[r2SCAN] GaAs [F-43m], ordered alloy formed by replacing 1 out of every 8 Ga atoms with Si, Ga7SiAs8 (F-43m), uncharged cell, pure shear stress on (111) along [11-2], other stresses zero: separation of the gallium–arsenic neighbours most extended by the load when sheared to 17.5% strain = 2.482 Å, separation of the gallium–arsenic neighbours most extended by the load when sheared to 21% strain = 2.496 Å, separation of the gallium–arsenic neighbours most extended by the load when sheared to 24.5% strain = 2.513 Å, separation of the gallium–arsenic neighbours most extended by the load when sheared to 28% strain = 2.534 Å, separation of the gallium–arsenic neighbours most extended by the load when sheared to 31.5% strain = 2.560 Å, separation of the gallium–arsenic neighbours most extended by the load when sheared to 35% strain = 2.589 Å